r2SCAN+rVV10 with HSE06 band edges predicts that the orthorhombic SrBi₂Ta₂O₉(110)/orthorhombic Ca₂SnO₄(010) interface has a hole barrier from the film into the substrate of -0.336 eV and an electron barrier from the substrate into the film of -1.08 eV.